Simulation summary

Within harmonic transition-state theory on RPBE//rev-vdW-DF2, CNH* dissociation into NH* and C* on the Al-terminated NiAl(100) surface is found to have a log10 of the rate constant of the forward reaction in s⁻¹ at 200 °C of 2.7, a log10 of the rate constant of the forward reaction in s⁻¹ at 300 °C of 4.6, a log10 of the rate constant of the forward reaction in s⁻¹ at 400 °C of 5.9 and a log10 of the backward rate constant in site⁻¹ s⁻¹ at 300 °C and unit coverages of -3.1. the reaction Ru(C2H5)Cp(CO)2* → RuCp(CO)2* + C2H5* on Ru(0001) precovered with 5.0 C2H5 per nm² (1.59 nm² cell) was studied in harmonic transition-state theory on optB88-vdW//rev-vdW-DF2 (remark: the same calculation in rev-vdW-DF2 missed its lab check on clean surfaces' barriers; the layer rearranges into a higher form than its reference, and a lower one may exist; the search may have missed a lower arrangement of the layer; may be too fast, as any rise to the separated fragments isn't counted), where its log10 of the rate constant of the forward reaction in s⁻¹ at 200 °C equals 6.4, its log10 of the rate constant of the forward reaction in s⁻¹ at 300 °C equals 7.8 and its log10 of the rate constant of the forward reaction in s⁻¹ at 400 °C equals 8.8.